Q: What does r²SCAN with semicore states give for an O atom (bonded to 1 In and 3 Zn at 1.90 to 2.21 Å) in amorphous In-Ga-Zn-O (In:Ga:Zn = 5:1:3) (defect-free, melt-quenched sample 1) (remark: such values missed their lab check; a learned potential made the glass)?
A: The C_Q (e²qQ/h) of ¹⁷O is -2.52 MHz.

Q: What does LAK on r²SCAN geometries give for an O atom (bonded to 2 In, 1 Ga and 1 Zn; 3.99 Å from the defect) at interstitial H (charge +1; as a hydroxyl; nearest metals Zn at 2.5 Å, In at 2.6 Å, Ga at 2.6 Å, In at 3.3 Å and Ga at 3.4 Å) in amorphous In-Ga-Zn oxide (In:Ga:Zn = 4:2:3) (remark: such values missed their lab check; a learned potential made the glass; includes a lasting rearrangement of the glass)?
A: The C_Q (e²qQ/h) of ¹⁷O is 2.66 MHz.

Q: What does HSE06 on r²SCAN geometries give for an O atom (bonded to 4 In; 2.64 Å from the defect) at an O vacancy holding two H (charge +2; as one H on metal and a hydroxyl; the missing O was bonded to 3 In; nearest metals In at 1.8 Å, In at 2.2 Å, In at 2.3 Å, In at 3.7 Å and In at 3.7 Å) in a-In-Ga-O (cation ratio In:Ga = 3:1) (remark: such values missed their lab check; a learned potential made the glass)?
A: The C_Q (e²qQ/h) of ¹⁷O is 2.39 MHz.

Task: estimate the HSE06 on r²SCAN geometries result for an O atom (bonded to 2 Ga and 1 Zn; 3.08 Å from the defect) at an O vacancy (charge +2; the missing O was bonded to 2 Ga and 1 Zn; nearest metals Zn at 2.7 Å, Ga at 2.7 Å, Ga at 3.1 Å, Zn at 3.7 Å and Ga at 3.8 Å) in a-Ga-Zn-O (cation ratio Ga:Zn = 1:1) (remark: such values missed their lab check; a learned potential made the glass).
Answer: C_Q (e²qQ/h) of ¹⁷O 4.56 MHz

Task: estimate the HSE06 on r²SCAN geometries result for an O atom (bonded to 3 In and 1 Zn at 1.98 to 2.33 Å) in a-In-Zn-O (cation ratio In:Zn = 1:1) (defect-free, melt-quenched sample 3) (remark: such values missed their lab check; a learned potential made the glass).
Answer: C_Q (e²qQ/h) of ¹⁷O 3.22 MHz

Q: What does LAK on r²SCAN geometries give for an O atom (bonded to 2 In and 2 Zn at 1.94 to 2.40 Å) in a-In-Zn-O (cation ratio In:Zn = 1:3) (defect-free, melt-quenched sample 2) (remark: such values missed their lab check; a learned potential made the glass; the sign means little, as η is near 1)?
A: The C_Q (e²qQ/h) of ¹⁷O is -1.37 MHz.

Q: What does DFT-r2SCAN give for an O atom (bonded to 2 In and 1 Ga; 3.75 Å from the defect) at interstitial H (charge +1; as a hydroxyl; nearest metals Zn at 2.4 Å, Zn at 2.4 Å, In at 2.5 Å, Ga at 2.6 Å and Ga at 2.9 Å) in non-crystalline InGaZnO$_4$ formed by cooling at 3 kelvin per picosecond (remark: such values missed their lab check; a learned potential made the glass; includes a lasting rearrangement of the glass; the sign means little, as η is near 1)?
A: The C_Q (e²qQ/h) of ¹⁷O is -3.66 MHz and the η$_Q$ is 0.90.

Task: estimate the LAK on r²SCAN geometries result for an O atom (bonded to 1 In, 1 Ga and 1 Zn; to 1 In, 1 Ga and 2 Zn without the defect; 1.62 Å from the defect) at interstitial H (charge +1; as a hydroxyl; nearest metals Zn at 2.3 Å, Ga at 2.4 Å, Ga at 2.7 Å, Zn at 2.8 Å and Zn at 3.2 Å) in amorphous In-Ga-Zn oxide (In:Ga:Zn = 1:1:4) (remark: such values missed their lab check; a learned potential made the glass; includes a lasting rearrangement of the glass).
Answer: C_Q (e²qQ/h) of ¹⁷O -2.70 MHz

Q: What does DFT-r2SCAN give for an O atom (bonded to 2 In, 1 Ga and 1 Zn; 2.92 Å from the defect) at an O vacancy holding two H (charge +2; as one H on metal and a hydroxyl; the missing O was bonded to 2 In, 1 Ga and 1 Zn; nearest metals In at 2.0 Å, In at 2.2 Å, Ga at 2.2 Å, Zn at 2.9 Å and Ga at 3.4 Å) in amorphous In-Ga-Zn-O (In:Ga:Zn = 3:1:2) (remark: such values missed their lab check; a learned potential made the glass)?
A: The C_Q (e²qQ/h) of ¹⁷O is 3.45 MHz and the η$_Q$ is 0.50.

Task: estimate the LAK on r²SCAN geometries result for an O atom (bonded to 3 Ga; 2.56 Å from the defect) at interstitial H (charge -1; as a hydroxyl; nearest metals Ga at 2.3 Å, Ga at 2.5 Å, In at 2.7 Å, Ga at 2.9 Å and In at 3.1 Å) in a-In-Ga-O (cation ratio In:Ga = 1:2) (remark: such values missed their lab check; a learned potential made the glass; metals trap two of the electrons, and in HSE06 such forms are almost never as stable as charge +1).
Answer: C_Q (e²qQ/h) of ¹⁷O 4.31 MHz

Q: What does DFT-r2SCAN give for an O atom (bonded to 3 In and 1 Zn; 2.46 Å from the defect) at an O vacancy holding two H (charge +2; as one H on metal and a hydroxyl; the missing O was bonded to 3 In; nearest metals In at 1.8 Å, In at 2.3 Å, In at 2.3 Å, In at 3.2 Å and In at 3.6 Å) in amorphous In-Ga-Zn-O (In:Ga:Zn = 10:1:1) (remark: such values missed their lab check; a learned potential made the glass)?
A: The C_Q (e²qQ/h) of ¹⁷O is 1.90 MHz and the η$_Q$ is 0.30.

Task: estimate the DFT-r2SCAN result for an O atom (bonded to 2 In and 2 Ga at 1.86 to 2.19 Å) in amorphous In-Ga-Zn-O (In:Ga:Zn = 1:3:2) (defect-free, melt-quenched sample 2) (remark: such values missed their lab check; a learned potential made the glass).
Answer: C_Q (e²qQ/h) of ¹⁷O -0.99 MHz and η$_Q$ 0.71